First-principles data

With r2SCAN on HSE06 geometries, we obtain for Hf on Al's site next to Sc on Al's site in wurtzite AlN in P63mc (charge 0, spin 1/2, about C1 symmetry, nucleus: Hf with 4 N at 2.02 to 2.09 Å, part of the defect, 3.02 Å from the atom with the most spin) an atomic spin population (Voronoi partitioning) of 0.268 electrons.
With HSE06, we obtain for the (C_{Si} + O_{C}) complex in 4H-SiC (4H polytype, charge +1, spin 1/2, on the hexagonal site of C and the quasi-cubic site of Si, about Cs symmetry, nucleus: Si with 4 C at 1.88 to 1.91 Å, 2.68 Å from the atom with the most spin) an atomic spin population (Voronoi partitioning) of 0.036 electrons, an integrated s spin density inside the atomic PAW sphere of 0.006 electrons, a site-projected net spin of p character (PAW sphere) of 0.009 electrons and a d-orbital spin population in the atom's PAW sphere of 0.007 electrons.
Calculations on La on Hf's site next to P on Si's site in HfSiO4 in I41/amd (charge -1, spin 1/2, about C1 symmetry, nucleus: P with 4 O at 1.58 to 1.68 Å, part of the defect and with the most spin) with r2SCAN on HSE06 geometries (remark: this charge is never the stable one) yield an atomic spin population (Voronoi partitioning) of 0.485 electrons.
Calculations on the (C_{O} + C_{O}) complex in monoclinic ZrO2 in P21/c, No. 14 (charge -1, spin 1/2, on the O site with 4 Zr at a mean 2.21 Å and the O site with 3 Zr at a mean 2.09 Å, about C1 symmetry, nucleus: Zr with 6 O at 2.08 to 2.29 Å and 1 C at 2.38 Å, 3.72 Å from the atom with the most spin) with PBEsol on HSE06 geometries (remark: this charge is never the stable one) yield an atomic spin population (Voronoi partitioning) of 0.070 electrons.